Computed values

Mg4PdPt15 (space group P4/mmm) | r2SCAN | interband ε2 (3 eV) 12 | interband ε2 (5 eV) 4.7
C16H11BrN2O3 (space group P-1) | r2SCAN+rVV10 | field gradient Vzz (Br) 76.8 ×10²¹ V/m² | field gradient's asymmetry (Br) 0.09 | quadrupole coupling size (Br) 574 MHz | highest NQR line (Br) 287 MHz
AgBe2Cl6Tl (space group C2/c) | r2SCAN | energy above hull 24 meV/atom | cohesive energy 3.39 eV/atom | density 3.89 g/cm³ | formation energy with spin-orbit coupling -1.333 eV/atom
ClCo2H3O3 (space group C2/m) | r2SCAN+U | electron density of states mass 27 m_e | effective density of conduction states at 300 K 3.6e+21 per cm³ | distance to the next conduction band of its spin 0.01 eV | distance to the conduction bottom of the other spin 0.01 eV | hole mass 2.3 m_e | hole density of states mass 1.5 m_e